Crystal & Symmetry & Case & Functional & Remark & Shortest wavelength with anomalous dispersion in a waveguide [nm] \\
\hline
zinc blende beryllium selenide & - & - & MPB, on r2SCAN with the gap of HSE06 & - & 569 \\
Ra3Sc4O9 & R-3m & - & MPB, on r2SCAN with the gap of HSE06 & - & 591 \\
Zr3SiO8 & I-42m & - & MPB, on r2SCAN with the gap of HSE06 & - & 526 \\
ordered SnTe0.25S0.75 & Pm & - & MPB, on r2SCAN with the gap of HSE06 & the shortest wavelength that was tried & 1654 \\
La3Ga5O12 & Ia-3d & - & MPB, on r2SCAN with the gap of HSE06 & - & 576 \\
La3NbO7 & Cmcm & - & MPB, on r2SCAN with the gap of HSE06 & - & 612 \\
aluminum molybdate & R-3c & - & MPB, on r2SCAN with the gap of HSE06 & - & 748 \\
BeTe2Zn & P-4m2 & - & MPB, on r2SCAN with the gap of HSE06 & - & 674 \\
As2Ba2Zn & Ibam & gap: own & MPB, on r2SCAN & the shortest wavelength that was tried & 1444 \\
rhombohedral BaTiO3 & R3m & - & MPB, on r2SCAN with the gap of HSE06 & - & 634 \\
GeO8Ti3 & C222 & gap: own & MPB, on r2SCAN with the gap of HSE06 & - & 652 \\
CaNb2O4 & Pbcm & - & MPB, on r2SCAN with the gap of HSE06 & - & 777 \\
O8Sn3Zn2 & P4332 & - & MPB, on r2SCAN with the gap of HSE06 & - & 714 \\
strontium zinc tantalate & P-3m1 & - & MPB, on r2SCAN with the gap of HSE06 & - & 590 \\
AlLa5O13Si2 & P21/m & - & MPB, on r2SCAN with the gap of HSE06 & - & 571 \\
InKTe2 & I4/mcm & - & MPB, on r2SCAN+rVV10 with the gap of HSE06 & - & 834 \\
ordered W0.75Mo0.25Se2 & P-6m2 & - & MPB, on r2SCAN+rVV10 with the gap of HSE06 & the shortest wavelength that was tried & 965 \\
O14SnTi3Y4 & R-3m & - & MPB, on r2SCAN with the gap of HSE06 & - & 629 \\
cubic strontium titanate & Pm-3m & - & r2SCAN+U with the gap of HSE06 & - & 704 \\
ordered Sn0.5Si0.5O2 & P3121 & - & MPB, on r2SCAN with the gap of HSE06 & - & 718 \\
CaGeO5Ti & C2/c & - & MPB, on r2SCAN with the gap of HSE06 & - & 731 \\
thortveitite (scandium disilicate) & - & - & MPB, on r2SCAN with the gap of HSE06 & - & 592 \\
K2La2O(BO3)2 & P21/c & - & MPB, on r2SCAN with the gap of HSE06 & - & 613 \\
Ca5Ge2N6 & C2/c & - & MPB, on r2SCAN with the gap of HSE06 & - & 728 \\
thortveitite-type indium disilicate & - & - & MPB, on r2SCAN with the gap of HSE06 & - & 621 \\
Ba2S4Ti & Pnma & - & MPB, on r2SCAN+rVV10 with the gap of HSE06 & - & 794 \\
Mg3MoO6 & R3 & - & MPB, on r2SCAN with the gap of HSE06 & - & 771 \\
CaGe4O9 & P321 & - & MPB, on r2SCAN with the gap of HSE06 & - & 621 \\